Simulation summary

Compound; System; Method; Remark; Result
In-Ga-Zn oxide (amorphous, 3:1:1 metal atomic ratio); O atom (bonded to 4 In at 2.14 to 2.27 Å), defect-free, quenched sample 2; r²SCAN with semicore states; "such values missed their lab check; a learned potential made the glass"; quadrupole coupling C_Q of ¹⁷O 2.92 MHz
In-Ga-Zn oxide (amorphous, 1:3:2 metal atomic ratio); "O atom (bonded to 1 In and 2 Ga; 2.95 Å from the defect) at interstitial H (charge +1; as a hydroxyl; nearest metals Zn at 2.4 Å, Zn at 2.5 Å, In at 2.6 Å, Zn at 2.7 Å and Zn at 3.0 Å)"; HSE06 on r²SCAN geometries; "such values missed their lab check; a learned potential made the glass"; quadrupole coupling C_Q of ¹⁷O 5.44 MHz
InGaZnO₄ (amorphous, low density, 4.75 g/cm³); O atom (bonded to 2 In and 1 Ga at 1.82 to 2.18 Å), defect-free, quenched sample 7; r²SCAN with semicore states; "such values missed their lab check; a learned potential made the glass"; quadrupole coupling C_Q of ¹⁷O 4.38 MHz
amorphous In-Ga-Zn oxide (In:Ga:Zn = 2:2:1); "O atom (bonded to 2 In and 2 Zn; 3.08 Å from the defect) at interstitial H (charge -1; as a hydroxyl; nearest metals Zn at 2.5 Å, In at 2.7 Å, In at 2.8 Å, Ga at 2.9 Å and Zn at 2.9 Å)"; HSE06 on r²SCAN geometries; "such values missed their lab check; a learned potential made the glass; it may ionize in a larger cell; metals trap two of the electrons, and in HSE06 such forms are almost never as stable as charge +1; includes a lasting rearrangement of the glass; the sign means little, as η is near 1"; quadrupole coupling C_Q of ¹⁷O 2.61 MHz
In-Ga-Zn oxide (amorphous, 5:1:6 metal atomic ratio); O atom (bonded to 1 In and 2 Zn at 2.00 to 2.05 Å), defect-free, quenched sample 4; r²SCAN with semicore states; "such values missed their lab check; a learned potential made the glass"; quadrupole coupling C_Q of ¹⁷O -4.00 MHz
amorphous In-Ga-Zn oxide (In:Ga:Zn = 5:1:3); "O atom (bonded to 2 In, 1 Ga and 1 Zn; 2.43 Å from the defect) at an O vacancy holding one H (charge +1; as H on metal; the missing O was bonded to 1 Ga and 2 Zn; nearest metals Ga at 1.8 Å, Zn at 2.0 Å, Zn at 2.3 Å, Zn at 2.9 Å and Zn at 3.2 Å)"; HSE06 on r²SCAN geometries; "such values missed their lab check; a learned potential made the glass"; quadrupole coupling C_Q of ¹⁷O -3.05 MHz
In-Ga-Zn oxide (amorphous, 4:1:1 metal atomic ratio); "O atom (bonded to 2 In and 1 Ga; 3.99 Å from the defect) at interstitial H (charge +1; as a hydroxyl; nearest metals In at 2.4 Å, In at 2.6 Å, In at 2.7 Å, Zn at 2.7 Å and In at 3.1 Å)"; DFT (r2SCAN); "such values missed their lab check; a learned potential made the glass"; "quadrupole coupling C_Q of ¹⁷O 4.46 MHz; field-gradient asymmetry η 0.74"
amorphous Ga-Zn oxide (Ga:Zn = 1:1); O atom (bonded to 2 Ga and 1 Zn at 1.85 to 1.96 Å), defect-free, quenched sample 2; LAK on r²SCAN geometries; "such values missed their lab check; a learned potential made the glass"; quadrupole coupling C_Q of ¹⁷O 4.34 MHz
amorphous In-Ga-Zn oxide (In:Ga:Zn = 1:2:1); "O atom (bonded to 2 In and 1 Ga; 3.52 Å from the defect) at interstitial H (charge +1; as a hydroxyl; nearest metals Zn at 2.4 Å, Ga at 2.4 Å, In at 2.4 Å, Ga at 2.8 Å and In at 2.8 Å)"; LAK on r²SCAN geometries; "such values missed their lab check; a learned potential made the glass"; quadrupole coupling C_Q of ¹⁷O 3.35 MHz
In-Ga-Zn oxide (amorphous, 2:1:1 metal atomic ratio); "O atom (bonded to 3 In; 3.73 Å from the defect) at interstitial H (charge -1; as a hydroxyl; nearest metals Zn at 2.1 Å, Zn at 2.3 Å, Ga at 2.3 Å, In at 2.7 Å and In at 3.0 Å)"; LAK on r²SCAN geometries; "such values missed their lab check; a learned potential made the glass; it may ionize in a larger cell; metals trap two of the electrons, and in HSE06 such forms are almost never as stable as charge +1"; quadrupole coupling C_Q of ¹⁷O 3.77 MHz
a-In₂O₃; "O atom (bonded to 3 In; 3.06 Å from the defect) at an O vacancy (charge 0; the missing O was bonded to 3 In; nearest metals In at 1.5 Å, In at 2.0 Å, In at 2.3 Å, In at 3.4 Å and In at 3.6 Å)"; LAK on r²SCAN geometries; "such values missed their lab check; a learned potential made the glass; it may ionize in a larger cell"; quadrupole coupling C_Q of ¹⁷O 5.49 MHz
In-Ga-Zn oxide (amorphous, 4:2:3 metal atomic ratio); "O atom (bonded to 2 In and 2 Zn; 2.97 Å from the defect) at interstitial H (charge +1; as a hydroxyl; nearest metals Zn at 2.4 Å, Zn at 2.5 Å, Zn at 2.6 Å, In at 2.8 Å and In at 3.6 Å)"; DFT (r2SCAN); "such values missed their lab check; a learned potential made the glass; includes a lasting rearrangement of the glass; the sign means little, as η is near 1"; "quadrupole coupling C_Q of ¹⁷O 2.31 MHz; field-gradient asymmetry η 0.98"